Simulation summary

crystal  case  functional  remark  shortest O–Al bond length [angstrom]  longest O–Al bond length [angstrom]
pristine α-Al$_2$O$_3$(0001)  surface O atom (bonded to 4 Al; level with the adsorbate-free surface's top heavy atom) beside reacted WCl6 (split into Cl5OW (with O from the slab, on Al) and Cl (on Al)), at a coverage of 0.73/nm²  r2SCAN+rVV10  other products may be lower  1.73  2.07